ordered WSe$_{0.5}$Te$_{1.5}$ [P2/m] / r2SCAN / theoretical band gap: 0.91 eV
MgIrGe [P4/nmm], (001) surface, 12.3 Å film / LDA / N(E) within ~0.2 eV of E$_F$: 0.438 states/eV per atom
RbGaP [C2/m], (010) surface, 5.9 Å film / HSE06 / EA: 2.07 eV
K4HClBr2 [P2/m], Se substituting for Cl, 1 in 4 / PBEsol (remark: doubtful: differences from other cells or methods may come from unequal k-meshes, smearings or other settings) / maximum local spin moment: 0.490 Bohr magnetons
TaNb$_4$Se$_2$S$_2$ (001) [C2/m], 20.8 Å film / HSE06 (remark: doubtful: it includes the strain energy of another functional's geometry) / surface formation energy: 0.79 J/m²
Be4SeTe3 [P-4m2], S substituting for Te (site 1 of 2), 1 in 24 / r2SCAN / theoretical widest band gap in the vicinity of the Fermi level: 2.306 eV / theoretical E$_{LUMO}$ − E$_{HOMO}$: 2.306 eV
VSnS$_4$ [P2/c], isolated sheet, 2 layers / rVV10 / maximum local spin moment: 0.889 Bohr magnetons
ordered Sn$_2$HgSeS$_{0.5}$Te$_{1.5}$ [Pm] / SCAN+rVV10 / median photon energy of the optical transitions: 2.063 eV